bare RuAl(110), surface Ru atom (bonded to H, 6 Al and 4 Ru, and to Ge of the adsorbate; 0.1 Å above the adsorbate-free surface's top heavy atom; one of 2 alike) beside reacted GeH4 (split into GeH2 (on Ru) and 2 × H (on Ru)), coverage 1.00 per nm² by r²SCAN ΔSCF on r²SCAN+rVV10 geometries (remark: its lab check passed, but had no case like this; other products may be lower) → ruthenium 3d5/2 core-electron binding energy shift (ΔCEBE) from the same level in the substrate 0.23 eV, initial-state component of the Ru 3d5/2 binding energy shift with respect to the substrate line 0.21 eV, final-state contribution to the Ru 3d5/2 core-level shift relative to the substrate peak 0.02 eV
decomposition of surface-bound CH$_{3}$C(C)CCH$_{3}$ to CH$_{3}$C(C)CCH$_{2}$* and H* on Ru/Si-terminated CsCl-type RuSi (110) by harmonic transition-state theory on optB88-vdW//rev-vdW-DF2 (remark: the same calculation in rev-vdW-DF2 missed its lab check on barriers) → base-10 logarithm of the forward reaction rate constant in s⁻¹ at 200 °C 4.6, base-10 logarithm of the forward reaction rate constant in s⁻¹ at 300 °C 6.0, base-10 logarithm of the forward reaction rate constant in s⁻¹ at 400 °C 7.0, log10 of the reverse rate coefficient in s⁻¹ per surface site at 300 °C, for unit coverages of the reacting species 8.6
amorphous SiO$_{2}$ with 4.1 OH per 100 Å² of surface, reaction O-H* + Ru(tmm)(CO)3 → O-Ru(CO)3(tmm·H)* (Ru(tmm)(CO)3 = tricarbonyl(trimethylenemethane)ruthenium) at a full inhibitor layer of butyl(dimethylamino)dimethylsilane (bound by SiMe2(nBu)(NMe2) + H* → SiC6H15* + C2H7N; 2.1 per nm²), less one molecule per cell,, 1.45 nm² supercell by optB88-vdW//r²SCAN+rVV10 (remark: not checked against measurements; one patch of a glass that a learned potential made; the slab has a lower form) → ΔE, separated reactants → adsorbed products -0.86 eV
interstitial C at the hcp Ru (12 -10 -2 3)/(-4 -6 10 13) asymmetric 53° boundary, site at rank 37 of 123 in descending stability according to a machine-learned interatomic potential, solute atoms per area 0.77 nm⁻² by r²SCAN + Landauer transport (remark: this method missed its lab check on pure metals' clean boundaries) → added area-specific resistance vs. the undoped boundary -0.015 fΩ m², specific resistance 0.772 fΩ m², mean electron reflection probability for incidence from the (12 -10 -2 3) grain 51.4 %, mean electron reflection probability for incidence from the (-4 -6 10 13) grain 58.7 %, Landauer conductance divided by cross-sectional area 0.7129 ×10¹⁵ S/m²
clean Cu(111), RuO4 adsorbed on a full inhibitor layer of methanesulfonic acid (bound by MeSO3H → CH3SO3* + ½ H2; 5.4 per nm²), 1.48 nm² supercell by rev-vdW-DF2//r²SCAN+rVV10 (remark: not checked against measurements; the adsorbed precursor has a lower state, perhaps behind a barrier; the adsorbed precursor is ionized, so this holds only at about one per cell; the inhibitors move aside, over an unknown barrier; the reference layer relaxed to a lower form) → adsorption energy for molecular (undissociated) adsorption, negative if favourable -0.60 eV
amorphous oxide of Ga and Zn in the atomic ratio 1:5, Zn atom (neighbours O at 1.94, 1.96 and 1.98 Å; H at 1.72 and 1.82 Å; nearest metal Ga at 3.05 Å; 1.72 Å from the defect) at an O vacancy holding two H (charge +1; as two H on metals; the missing O was bonded to 2 Ga and 1 Zn; nearest metals Ga at 1.7 Å, Zn at 1.8 Å, Ga at 2.9 Å, Zn at 3.5 Å and Zn at 3.5 Å) by HSE06 on r²SCAN geometries (remark: a learned potential made the glass; this form is never the stable one in HSE06) → local s spin magnetization inside the PAW sphere -0.015 electrons, on-site p spin magnetisation within the PAW radius -0.003 electrons, on-site d spin population (PAW sphere) 0.084 electrons
Si$_{0.5}$Ge$_{0.5}$(100)-(2×1) with the dangling bond of each dimer atom saturated by one Cl, reaction Cl* + SiH2Cl2 → H* + SiHCl3, 1.22 nm² supercell by ωB97M-V//r²SCAN+rVV10 (remark: r2SCAN+rVV10 missed its lab check on barriers; one random arrangement of the alloy) → barrier height measured from the adsorbed state 1.40 eV, apparent barrier (transition state vs. separated reactants) 1.12 eV
an extra Ga atom in hydrogenated amorphous silicon carbonitride (SiCN:H) with 21% H, Fermi level at mid-gap by HSE06 on r²SCAN geometries (remark: not checked against measurements; the glass is a bond-switching model; no lower charge was tried; the guest binds to a flaw of the glass in some cells) → stable charge state q 1 e
β-Ga$_{2}$O$_{3}$:Cl (C2/m) with [Cl] = 3.2×10²¹ cm⁻³ (5.56% of the O sites), periodic array of neutral dopants, site beside 3 Ga (1 of them tetrahedral), at the undoped r2SCAN lattice by r2SCAN (remark: the same calculation in HSE06 missed its lab check) → change in the electron optical mass on including SOC (rigid bands of the undoped host filled with as many electrons) 0.0 %
(111) surface of silicon with one F atop every top-layer Si atom, etch step (*Si)3SiF + ClF(g) → (*Si)2SiF2 + *SiCl (ClF breaking the Si-Si back bond), 1.15 nm² surface cell by ωB97M-V//r²SCAN+rVV10 (remark: not checked against measurements) → adsorption energy before reaction (negative if bound) -0.14 eV
orthorhombic dimolybdenum carbide [Pbcn], vacancy-assisted Ni migration, on the Mo site, paired with a V_Mo, axes a < c < b by r2SCAN (remark: not checked against measurements) → solute–vacancy binding enthalpy at 0 K (positive when the pair is bound) 0.42 eV
amorphous Si2N2O with 1.7 NH2, 3.4 OH and 3.4 NH per nm², RuO4 adsorbed, 1.18 nm² cell by transition-state theory on r²SCAN+rVV10 (remark: not checked against measurements; an electron probably moves on adsorption; one patch of a glass that a learned potential made; the slab has a lower form) → activation energy of non-dissociative desorption at 250 °C (Arrhenius) 0.46 eV, log10 A (s⁻¹), molecular desorption, 250 °C 15.3, base-10 logarithm of the rate constant for desorption of the intact molecule in s⁻¹ at 150 °C 9.8, base-10 logarithm of the rate constant for desorption of the intact molecule in s⁻¹ at 250 °C 10.8, base-10 logarithm of the rate constant for desorption of the intact molecule in s⁻¹ at 350 °C 11.5, base-10 logarithm of the rate constant for desorption of the intact molecule in s⁻¹ at 450 °C 12.0
SiH$_{3}$ adsorbed on silicon-terminated C54-TiSi$_{2}$(111) after deposition of 15.4 at./nm² of silicon, surface cell area 1.36 nm² by r²SCAN+rVV10//rev-vdW-DF2 (remark: the same calculation in rev-vdW-DF2 missed its lab check on clean surfaces; the surface itself rearranges; the layer rearranges into a lower form than its reference; the layer is metastable) → formation energy (reference species: SiH$_{4}$(g), H$_{2}$(g)) -1.00 eV, ΔE$_{ads}$ relative to the clean surface (positive = weaker adsorption) -0.57 eV
unpassivated MgO(100) surface, 1.41 nm² surface cell by HSE06//r²SCAN+rVV10 → E$_{HOMO}$ of the slab's top half (vs. vacuum level) -6.11 eV, conduction band minimum of the slab's upper half relative to vacuum -1.23 eV
H interstitial in amorphous Ga-Zn-O (Ga:Zn = 5:1), simulation cell of 174 atoms, sample ID 3 by r²SCAN + transition-state theory (remark: a learned potential made the glass; the activation energy is too high, to judge by measurements) → activation energy for defect diffusion (charge +1, 100–400 °C) 1.30 eV, log₁₀(D₀ / cm² s⁻¹) for charge state +1, 100–400 °C -1.1
dissociative electron capture by gaseous AsOBr to give AsO⁻ and atomic bromine by ωB97M-V//ωB97X-D3(BJ) (remark: not checked against measurements) → 0 K thermochemical threshold energy 1.48 eV
gaseous RuS⁻, quartet, anion of: ruthenium monosulfide by ωB97X-D3(BJ) → Hirshfeld charge of the ruthenium atom -0.37 e, Hirshfeld charge of the sulfur atom -0.63 e, Hirshfeld ρ$_{s}$(Ru) 2.56, Hirshfeld ρ$_{s}$(S) 0.44
HfCl$_{4}$ bound to hydroxylated bixbyite-phase In$_{2}$O$_{3}$(111), areal density of bridging OH 3.4/nm², adsorbed without dissociation, 0.56/nm² by RPA+rSE@PBEsol//r²SCAN+rVV10 (remark: not checked against measurements; at best metastable, as a reacted form is lower in r2SCAN+rVV10; a bond of the surface opens) → adsorbate binding energy E$_{b}$ (more negative = stronger binding) -2.99 eV
TiN(111) capped with a complete F layer in place of the next N layer, aniline adsorbed, 0.93 nm² supercell by transition-state theory on rev-vdW-DF2//r²SCAN+rVV10 (remark: not checked against measurements) → base-10 logarithm of the rate constant for desorption of the intact molecule in s⁻¹ at 150 °C 12.6
the aqueous cleavage of the Si-O bond of Si(OH)3-OSiH3 (a cluster model of SiO2) by F⁻, 4 further explicit waters, etchant at 1 mol/L, associative path by r²SCAN-D4/SMD//B3LYP-D4 (remark: this method missed its lab check; the change with temperature is unreliable) → log10 of the reaction rate per bond in 1/s from the Eyring equation at 80 °C with 1 M etchant 4.3
In-Ga-Zn oxide (amorphous, 3:1:2 metal atomic ratio), O atom (bonded to 3 In at 2.08 to 2.18 Å), undefected host, quenched structure no. 2 by r2SCAN (remark: such values missed their lab check; a learned potential made the glass) → C_Q (e²qQ/h) of ¹⁷O 5.02 MHz, asymmetry parameter of the nuclear quadrupole interaction 0.73
amorphous WO3 with 4.1 OH per nm² (a model of tungsten's native oxide), reaction [C4H10O3P]* + Ru(tmm)(CO)3 → [C4H10O3P]Ru(tmm)(CO)2* + CO (Ru(tmm)(CO)3 = tricarbonyl(trimethylenemethane)ruthenium) at a full inhibitor layer of butylphosphonic acid (bound by BuPO3H2 + OH* → PC4H10O3* + H2O; 1.4 per nm²), less one molecule per cell,, 1.46 nm² cell, gas at 10 Pa by transition-state theory on optB88-vdW//r²SCAN+rVV10 (remark: not checked against measurements; an unconfirmed saddle; one patch of a glass that a learned potential made; with estimated vibrations) → base-10 logarithm of the per-site net rate in s⁻¹ at 150 °C, assuming no competing reactions -16.1, base-10 logarithm of the per-site net rate in s⁻¹ at 250 °C, assuming no competing reactions -13.2, base-10 logarithm of the per-site net rate in s⁻¹ at 350 °C, assuming no competing reactions -11.1
Sc-N bond breaking by acid hydrolysis (H$_{3}$O⁺, aqueous) in the Sc(OH)$_{2}$(H$_{2}$O)-NHSc(OH)$_{2}$(H$_{2}$O) cluster model of ScN, hydrolytic pathway, 1 M etchant, 3 added explicit waters by LC-ωPBE-D3(BJ)/SMD//B3LYP-D4 (remark: this method missed its lab check; the change with temperature is unreliable; the metal has fewer neighbors than in many solids, so may react far more easily than its film; the metal may hold too few waters; ωB97M-V's barriers on metals are below measured ones; forms with a further bridge, which can be much lower, were left out) → log10 of the reaction rate per bond in 1/s from the Eyring equation at 80 °C with 1 M etchant 3.8, log10 of the reaction rate per bond in 1/s from the Eyring equation at 160 °C with 1 M etchant 5.2
w-Al$_{0.75}$Sc$_{0.25}$N with mutually compensating cation and nitrogen vacancies (4.17% and 4.17% of the respective sublattices), zero stress, single Al$_{34}$Sc$_{12}$N$_{46}$ SQS, lowest-energy unconstrained switching path found, 48 f.u. reversed by HSE06 on r²SCAN+rVV10 geometries (remark: not checked against measurements) → ferroelectric switching energy barrier 51.7 meV per formula unit
gas-phase dissociative electron attachment e⁻ + InCl2(OPh) → InCl2⁻ + OPh by ωB97M-V//ωB97X-D3(BJ) (remark: not checked against measurements) → 0 K thermochemical threshold energy -1.09 eV
isolated neutral Cu–Kr diatomic system, lowest state found, impact parameter b = 0, vs. E$_{cm}$ by scalar-relativistic r²SCAN (remark: not checked against measurements) → closest-approach distance at 1 eV 2.000 Å, closest-approach distance at 3 eV 1.782 Å, closest-approach distance at 10 eV 1.529 Å, closest-approach distance at 30 eV 1.286 Å, closest-approach distance at 100 eV 1.019 Å, closest-approach distance at 300 eV 0.803 Å
the gas-phase silylation TiBr4 + SiH2Cl2 → Ti(SiHCl2)Br3 + HBr by ωB97X-D3(BJ) → molar reaction entropy Δ$_{r}$S at T = 298 K and p = 1 bar -0.7 J/(mol K), change in zero-point energy on reaction -7.0 kJ/mol
wurtzite gallium nitride [P6$_{3}$mc], vacant Ga site neighboring the H interstitial, charge -1, spin 1/2, about C1 symmetry, nucleus: Ga with 4 N at 1.93 to 1.95 Å, 1.93 Å from the atom with the most spin by HSE06 → ⁶⁹Ga quadrupole coupling constant 11.7 MHz, nuclear quadrupole coupling asymmetry η 0.22, Voronoi atomic spin population ρ -0.004 electrons, integrated s spin density inside the atomic PAW sphere -0.006 electrons, spin-up minus spin-down p occupation in the atom's PAW sphere -0.011 electrons, integrated d spin density inside the atomic PAW sphere 0.009 electrons
3C-SiC [F-43m], Mn on Si's site, in its lowest form at each charge by r2SCAN (remark: not checked against measurements) → defect relaxation volume in charge state +1 at E$_{F}$ = E$_{VBM}$ 1.0 Å3, V$_{rel}$ (q = +1, E$_{F}$ = CBM) 0.5 Å3, slope of defect formation energy vs. (001) biaxial tensile strain, charge state +1, Fermi level at VBM -19 meV/%, formation energy strain slope, uniaxial tension ∥ [110], q = +1, E$_{F}$ − E$_{VBM}$ = 0 -10 meV/%
amorphous ZrO$_{2}$ film with TiN(001) top and bottom electrodes, Zr atom (bonded to 7 O at 2.06 to 2.43 Å and 1 N at 2.82 Å; 2.9 Å into the amorphous ZrO2 from the electrode's outer plane) in a stack by r²SCAN ΔSCF (remark: atoms' shifts narrowly missed their lab check; one small model of the interface; the stack has a lower, rebuilt form; a final state screened by an electron from the metal, up to 1 eV under the poorly screened one; the oxide's binding energies are probably too high) → Fermi-referenced Zr 3d binding energy of the solid minus the vacuum-referenced value for ZrF$_{4}$ gas -8.41 eV
an adlayer of atomic C on Si-terminated CoSi2(111), 1.12 nm² cell by rev-vdW-DF2 (remark: the surface itself rearranges) → surface work function at 0.9 adsorbates/nm² 5.01 eV, mean atoms-in-molecules (Bader) net charge per adsorbate at 0.9 per square nanometre -1.67 e, surface work function at 9.9 adsorbates/nm² 4.41 eV, mean atoms-in-molecules (Bader) net charge per adsorbate at 9.9 per square nanometre -2.09 e, surface work function at 13.5 adsorbates/nm² 4.80 eV, mean atoms-in-molecules (Bader) net charge per adsorbate at 13.5 per square nanometre -1.99 e
amorphous-phase HfAl$_{2}$O$_{5}$, one He atom, at the saddle point of the bottleneck found in one amorphous cell, encircled by 2 Al, 2 Hf and 4 O atoms, centered 1.59 Å from the closest unperturbed network atom, He and O making the closest contact at 1.99 Å by r²SCAN+rVV10 (remark: a learned potential made the glass) → largest harmonic wavenumber of the guest species with the host immobilized 900 cm^-1, 2nd highest harmonic frequency from the guest-only partial Hessian 320 cm^-1